DFT results

Within DFT (PBEsol), YAlO3 in R-3c (-0.5% biaxial strain in the (0001) plane) is found to have a (0001) out-of-plane strain of 0.261 %.
VPtSSe3 in #156 (-0.8% biaxial strain in the (0001) plane) was studied in PBE+D3(BJ), where its (0001) out-of-plane strain equals 1.033 %.
grattarolaite (Fe3PO7) in #160 (-1.2% biaxial strain in the (0001) plane) was studied in DFT (PBE) (remark: not the ground state), where its (0001) out-of-plane strain equals 1.146 %.
Within DFT (PBE), Cs6OBr4 in #167 (-0.8% biaxial strain in the (0001) plane) is found to have a (0001) out-of-plane strain of 0.411 %.
Within rev-vdW-DF2, Ge2As2Te5 in P-3m1 (+1.6% biaxial strain in the (0001) plane) is found to have a (0001) out-of-plane strain of -1.749 %.
BaAu4Bi2 in #166 (+1% biaxial strain in the (0001) plane) was studied in DFT (PBE), where its (0001) out-of-plane strain equals -1.101 %.
Within DFT (PBE), CuGaS2 in #156 (-3% biaxial strain in the (0001) plane) is found to have a (0001) out-of-plane strain of 1.804 %.
beta-Ge3N4 (+2% biaxial strain in the (0001) plane) was studied in DFT (PBE), where its (0001) out-of-plane strain equals -0.825 %.
Within DFT (PBEsol), α-GeTe in R3m (-0.75% biaxial strain in the (0001) plane) is found to have a (0001) out-of-plane strain of 0.704 %.
ordered Ga0.5Al0.5As in #156 (-1% biaxial strain in the (0001) plane) was studied in DFT (PBEsol), where its (0001) out-of-plane strain equals 0.473 %.
Hf2S2TeSe in #156 (-1.2% biaxial strain in the (0001) plane) was studied in PBE+D3(BJ), where its (0001) out-of-plane strain equals 0.536 %.
Within DFT (PBEsol), PbSiGe2 in #156 (+1% biaxial strain in the (0001) plane) is found to have a (0001) out-of-plane strain of -0.457 %.